Crystal	Symmetry	System	Method	Result
intermetallic TiTaNbIr (110) surface	F4̄3m	11.2 Å film	HSE06 hybrid DFT	calculated band gap 0.00 eV
HfZr3Se6Te2	P3m1	Bi substituting for Se (site 2 of 6), 1 in 18	r2SCAN+D3(BJ)	substitution energy 2.94 eV
ordered In₀.₈Al₀.₂P₀.₆As₀.₄	Cm	substitutional Ge on the As site, 1 in 6	DFT (PBEsol)	calculated widest gap in the density of states around E_F 0.345 eV; calculated energy of the lowest unoccupied state relative to the highest occupied state 0.000 eV
Nb2CN	Cmc21	(110) surface, 12.4 Å film	HSE12s	DOS within ~0.2 eV of E_F 0.344 states/eV per atom
intermetallic Y₄RuIr₂ (101̄1) surface	R3̄m	8.1 Å film	r2SCAN meta-GGA	vacuum work function 2.67 eV
B20 NiSi	P2₁3	substitutional Mg on the Si site, 1 in 16	r2SCAN meta-GGA	substitution energy -0.91 eV
intermetallic WPt₅Cu₄ (110) surface	P4/mmm	5.9 Å film	HISS	calculated band gap 0.00 eV
YGeS	I4/mmm	-	HISS	DOS within ~0.4 eV of E_F 0.266 states/eV per atom
intermetallic YZr₅Zn₆ (001) surface	Immm	21.2 Å film	r2SCAN meta-GGA	DOS within ~0.2 eV of E_F 0.666 states/eV per atom
intermetallic MgRhPdZn	F4̄3m	-	DFT (PBEsol)	DOS within ~0.2 eV of E_F 0.304 states/eV per atom; mean Fermi velocity ⟨v_F⟩ 6.652 10⁵ m/s; Hill shear modulus 68.55 GPa; Young's modulus E in the Hill approximation 178.4 GPa; single-crystal elastic constant C11 210.0 GPa; single-crystal elastic constant C12 119.2 GPa
ordered TaW₀.₅Mo₀.₅C₂	P3m1	-	MACE-MPA-0 (machine-learned potential)	Hill shear modulus 134.7 GPa; Young's modulus E in the Hill approximation 360.2 GPa; single-crystal elastic constant C11 579.8 GPa; single-crystal elastic constant C12 251.9 GPa; single-crystal elastic constant C13 243.3 GPa; single-crystal elastic constant C33 690.2 GPa
ordered TaW₀.₂Mo₀.₈ (110) surface	P4/mmm	6.8 Å film	r2SCAN meta-GGA	surface energy σ 3.04 J/m^2